Calculated properties

According to r2SCAN ΔSCF on r2SCAN+rVV10 geometries, a surface Zr atom (bonded to 6 O, and to Cl of the adsorbate; 1.6 Å below the adsorbate-free surface's top heavy atom) beside the adsorbed product of the step O-H* + O-HfCl3* → (O)2HfCl2* + HCl (earlier: HfCl4 binds at O-H and loses Cl as HCl) on hydroxylated monoclinic ZrO2(-111) surface (4.5 bridging OH/nm²) (areal coverage of 0.75 per square nanometer) (remark: its lab check passed, but had no case like this; the product may have lower forms; less sure for a transition metal in a compound) has a binding energy offset of the zirconium 3d5/2 photoemission peak from the substrate's own peak of -0.27 eV, a Zr 3d5/2 CLS in the initial-state approximation, relative to the substrate peak of -0.35 eV and a final-state (screening) contribution to the Zr 3d5/2 binding energy shift from the substrate line of 0.08 eV.